DFT results

## orthorhombic sodium aluminum fluoride (NaAlF4) (space group Cmcm, #63), (110)-oriented surface, 10.6 Å film
HSEsol results
electron affinity: 1.35 eV

## gallium nitride (GaN), (110)-oriented slab, about 8 Å thick, with Al for the outermost Ga
LDA results
electron affinity: 4.64 eV

## tetragonal lead tin selenide (PbSnSe2) (space group P4/nmm, #129), (100)-oriented surface, 8.5 Å film
HSE06 results
electron affinity: 3.52 eV

## triclinic zinc vanadium oxide (ZnVO3) (space group P-1, #2), (001)-oriented surface, 15.0 Å film
r2SCAN+rVV10 results
electron affinity: 4.32 eV

## monoclinic Si3CSn2 (space group Cm, #8), (010)-oriented surface, 3.8 Å film
optB88-vdW results
electron affinity: 4.21 eV

## monoclinic gallium aluminum nitride (Ga2Al5N7) (space group C2/m, #12), (001)-oriented surface, 12.8 Å film
LDA results
electron affinity: 3.60 eV

## monoclinic SnGeSSe3 (space group P21/m, #11), isolated sheet, 1 layer
r2SCAN+D3(BJ)-ATM results
electron affinity: 5.56 eV

## InBN2 (space group I-42d), (110) surface, 9.5 Å film
HSE06 results
electron affinity: 3.58 eV

## monoclinic gallium aluminum arsenide (Ga2Al3As5) (space group Cm, #8), (010)-oriented surface, 4.0 Å film
HSE03 results
electron affinity: 3.55 eV

## orthorhombic barium dysprosium nickel oxide (BaDy2NiO5) (space group Immm, #71), (100)-oriented surface, 5.6 Å film
GGA-PBEsol results
electron affinity: 2.80 eV

## tetragonal magnesium hafnium platinum antimonide (MgHfPt2Sb2) (space group I-42d, #122), (110)-oriented surface, 4.5 Å film
SCAN+rVV10 results
electron affinity: 4.10 eV

## ZrSeTe, sheet
HSE06 results
remark: doubtful
electron affinity: 4.72 eV

## monoclinic yttrium scandium indium nitride (Y3Sc2InN6) (space group C2/m, #12), (100)-oriented surface, 15.0 Å film
HSE12 results
electron affinity: 2.14 eV

## hexagonal cadmium tin sulfide (CdSnS2) (space group P63mc, #186), (11-20)-oriented surface, 10.2 Å film
GGA-PBEsol results
electron affinity: 3.92 eV

## In4GaAs4Sb (space group Cm), (010) surface, 6.5 Å film
LDA results
electron affinity: 4.61 eV

## zinc molybdenum oxide (ZnMoO4), cadmium on the zinc site (CdZn) in a sheet, 1 in 6
r²SCAN results
remark: doubtful
electron affinity: 4.51 eV

## orthorhombic Rb2PdN2O4Cl2 (space group Cmce, #64), (100)-oriented surface, 7.6 Å film
HISS results
electron affinity: 2.60 eV

## trigonal rubidium lithium tin chloride (RbLiSnCl6) (space group P312, #149), (11-20)-oriented surface, 9.7 Å film
PBEsol+D3(BJ) results
electron affinity: 5.06 eV

## monoclinic BaAg2SnS2Se2 (space group C2, #5), (100)-oriented surface, 8.2 Å film
vdW-DF-C09 results
electron affinity: 4.02 eV

## magnesium cadmium sulfide (MgCdS2), (010)-oriented slab, about 13 Å thick
PBEsol+D3(BJ) results
electron affinity: 4.16 eV

## orthorhombic rubidium palladium phosphide (Rb2PdP2) (space group Cmcm, #63), (100)-oriented surface, 13.0 Å film
HSEsol results
electron affinity: 1.70 eV

## triclinic LiC2HO2 (space group P-1, #2), (010)-oriented surface, 9.4 Å film
HSE06@PBE results
electron affinity: 2.75 eV

## RuAsSe (space group P21/c), (001) surface, 5.7 Å film
TASK results
electron affinity: 4.83 eV

## tetragonal cesium potassium palladium hydride (CsKPdH2) (space group I4mm, #107), (110)-oriented surface, 6.0 Å film
HSE06 results
electron affinity: 1.19 eV